compound; space group; case; method; remark; result
GeBiSbTe4; R3m; sheet, 1 layer; rev-vdW-DF2; -; electron affinity 4.32 eV
orthorhombic NiGe; Pnma; (100) surface, 5.4 Å film; PET-OMat-S (machine-learned potential); -; surface energy 1.52 J/m2
hexagonal TiMg7; P-6m2; Li substitutional on Mg (Li(Mg)) (site 1 of 3), substitution level 1/21; PBE; doubtful; net spin moment of the cell 5.094 μB
orthorhombic Cd2Mg2SeTe3; Amm2; P substitutional on Se (P(Se)), substitution level 1/4; PBE; -; "lattice constant a 4.546 Å; lattice constant b 9.038 Å; lattice constant c 12.93 Å; mean distance from the doped site to its 4 nearest neighbours 2.547 Å; change in volume per atom -0.802 %"